ordered Hf0.75Zr0.25Se2 (space group R-3m) by BEEF-vdW (remark: doubtful: it includes the strain energy of another functional's geometry) → heat of formation -1.31 eV/atom
GeHfS2Te2 (space group P-3m1) by LDA (remark: doubtful: it includes the strain energy of another functional's geometry) → heat of formation -0.53 eV/atom
CaAgAs (space group P-6m2) by SCAN+rVV10 → heat of formation -0.78 eV/atom
silver dicyanamide (space group Cmcm) by r2SCAN+D3(BJ) → heat of formation 0.36 eV/atom
NbRh2Al (space group Fm-3m) by RPA@r2SCAN → heat of formation -0.63 eV/atom
Ru2FeAl (space group Fm-3m) by MACE-MPA-0 (machine-learned potential) (remark: not the ground state) → heat of formation -0.32 eV/atom
Cu2MoSe4 (space group I-42m) by r²SCAN (remark: doubtful: it includes the strain energy of another functional's geometry) → heat of formation -0.43 eV/atom
BaMg2LaFe (space group Imma), C2/m-ordered by GGA-PBEsol → heat of formation 0.11 eV/atom
Hf4AuHgC2 (space group P-6m2) by LAK → heat of formation -0.66 eV/atom
Zn2CdHg2Se2Te3 (space group P1), ordered P1 structure with 54% unlike-atom pairs by r²SCAN (remark: doubtful: it includes the strain energy of another functional's geometry) → heat of formation -0.45 eV/atom
Y4Si2SeS (space group R3m) by SevenNet-0 (machine-learned potential) → heat of formation -1.26 eV/atom
Y3ScGa4O12 (space group Pm) by HSE → heat of formation -2.83 eV/atom
CsRbLa2O4 (space group P-6m2) by optB88-vdW → heat of formation -3.00 eV/atom
Ca2BiSbO6 (space group R-3) by r²SCAN → heat of formation -2.27 eV/atom
InB3N4 (space group Amm2) by HSE (remark: doubtful: it includes the strain energy of another functional's geometry) → heat of formation -0.37 eV/atom
LiAgSn2Te2F2 (space group P-4m2) by r²SCAN → heat of formation -1.11 eV/atom
alpha-UB2C by r²SCAN → heat of formation -0.47 eV/atom
Sr2Cd3ZnGa4 (space group P-4m2) by GGA-PBEsol → heat of formation -0.32 eV/atom
Sn2TiPbO6 (space group P4mm) by r²SCAN → heat of formation -2.03 eV/atom
YGeTeO6 (space group P312) by GGA-PBEsol → heat of formation -2.00 eV/atom
Ca2PI (space group P3m1) by PET-OMat-S+D3(BJ) (machine-learned potential) → heat of formation -1.50 eV/atom
Sc4PtAu2Ga (space group R-3m) by GGA-PBEsol → heat of formation -0.89 eV/atom
LiBi3O8 (space group C2/m) by mBEEF → heat of formation -0.90 eV/atom
SrCu3InSe4 (space group Ama2) by r²SCAN → heat of formation -0.79 eV/atom
U2CoC2 (space group I4/mmm) by LDA → heat of formation -0.14 eV/atom
PbSnS3 (space group P4/mbm) by GGA-PBEsol → heat of formation -0.28 eV/atom
Ca2IrO4 (space group I4/mmm) by r²SCAN → heat of formation -2.14 eV/atom
Hf4TeS (space group P-6m2), P-6m2 order with 50% unlike pairs by r2SCAN-L (remark: doubtful: it includes the strain energy of another functional's geometry) → heat of formation -0.72 eV/atom
WFeB2 (space group Pnma) by r²SCAN → heat of formation -0.16 eV/atom
Zr3Pd2Ni2P4 (space group Pm) by MACE-MPA-0 (machine-learned potential) → heat of formation -1.00 eV/atom
CoSnCl6 (space group R-3) by GGA-PBEsol → heat of formation -0.77 eV/atom
CdZnSeTe (space group P4/nmm) by PET-MAD-S 1.6 (machine-learned potential) → heat of formation -0.45 eV/atom